Formula  Space group  Case  Method  Remark  Result
C<sub>6</sub>H<sub>4</sub>ClNO<sub>2</sub>  P1, #1  external pressure of 4 GPa  HSE06+D3(BJ)  -  calculated band gap 3.89 eV
Co<sub>5</sub>Ni<sub>7</sub>  C2/m, #12  -  MEAM (force field)  without LO-TO splitting  top optical phonon 316 cm⁻¹
Ca<sub>2</sub>ZrSnO<sub>6</sub>  Pmm2, #25  constrained to the Pb<sub>2</sub>ZrSnO<sub>6</sub> lattice  DFT-PBEsol  -  mean electron mass 0.40 electron masses
Ca<sub>2</sub>TaO<sub>3</sub>  Immm, #71  external pressure of 12 GPa  DFT (r2SCAN)  -  lattice constant a 3.046 Å; lattice constant b 4.513 Å; lattice constant c 10.08 Å; density 7.407 g/cm³; mean distance to the nearest neighbour 2.244 Å; shortest distance from Ca to its first shell of neighbours 2.257 Å